Simulation summary

| Compound | Space group | Case | Functional | Remark | Result |
|---|---|---|---|---|---|
| unmodified (001) face of monoclinic-phase HfO2 | - | etch step *Hf + *OH + HF(g) → *Hf-F + H2O(g) (HF turning OH into H2O; once the site has reacted with 1 HF), periodic surface cell, 1.06 nm² in area | r2SCAN+rVV10 | not checked against measurements; a lower path may exist; the surface is metastable, as it has a lower form | reaction barrier with respect to the adsorbed reactant 0.66 eV; ΔE_TS (relative to the separated reactants) -0.22 eV; energy barrier of the back reaction from the adsorbed products 0.65 eV |
| gas-phase dissociative electron attachment e⁻ + ZrCl2(NMe2)2 → ZrCl2(NMe2) + NMe2⁻ | - | - | ωB97M-V//ωB97X-D3(BJ) | not checked against measurements | thermodynamic threshold energy at 0 K 3.31 eV |
| a-InGaZnO4 at a low density of 5.53 g/cm³ | - | Zn atom (bonded to 4 O at 1.87 to 2.13 Å), defect-free, melt-quenched sample 3 | DFT (r2SCAN) | such values missed their lab check; a learned potential made the glass | ⁶⁷Zn NQCC (C_Q) 24.1 MHz; quadrupolar asymmetry parameter η_Q 0.66 |
| dissociation of adsorbed WOBr into adsorbed WO and Br on W(110) | - | - | harmonic transition-state theory on r2SCAN+rVV10//rev-vdW-DF2 | the same calculation in rev-vdW-DF2 missed its lab check on barriers | log10 of the forward rate constant in s⁻¹ at 200 °C 6.3; log10 of the forward rate constant in s⁻¹ at 300 °C 7.4; log10 of the forward rate constant in s⁻¹ at 400 °C 8.2; common logarithm of the rate constant of the back reaction in s⁻¹ per site, at 300 °C and unit coverages 11.6 |
| Al3Nb | I4/mmm | randomly placed Nb atoms on Al sites, D022 structure, 3.1 per 100 lattice sites, or 4% of the Al sites | DFT-PBEsol | - | density of states at the Fermi level 0.21 states/(eV atom) |
| amorphous SiO2 surface with an OH density of 4.1 nm⁻² | - | bis(tert-butylimido)bis(dimethylamido)molybdenum adsorbed on a full inhibitor layer of acetic acid (bound by AcOH + OH* → C2H3O2* + H2O; 3.4 per nm²), less one molecule per cell,, surface cell area 1.45 nm², p = 10 Pa | transition-state theory on rev-vdW-DF2//r2SCAN+rVV10 | not checked against measurements; one patch of a glass that a learned potential made; the slab has a lower form; with estimated vibrations | log₁₀ of the equilibrium fractional surface coverage of the undissociated molecule at 250 °C, reactions excluded -8.9 |
| unsupported 6-cation-layer (101) slab cleaved from ferroelectric o-ZrO2 (Pca21) | - | 3 adsorbed H2O per face in a 37 Å² cell, negative face given 1 H⁺ taken from the positive face, polar direction c | HSE06 on r2SCAN+rVV10 geometries | not checked against measurements; sensitive to the arrangement of H; the k-mesh can miss a band edge | ionisation energy of the positively polarised face 7.57 eV; IP on the negative side of the polarization 6.19 eV; electron affinity of the positive polar surface 2.16 eV; electron affinity (negative polarization face) 0.78 eV; calculated bandgap energy (counting any surface states) 5.41 eV |
| a-InGaZnO (In:Ga:Zn = 4:2:3) | - | O atom (bonded to 2 Ga and 1 Zn at 1.82 to 1.96 Å), defect-free, melt-quenched sample 4 | LAK on r2SCAN geometries | such values missed their lab check; a learned potential made the glass | oxygen-17 quadrupolar coupling C_Q 4.46 MHz |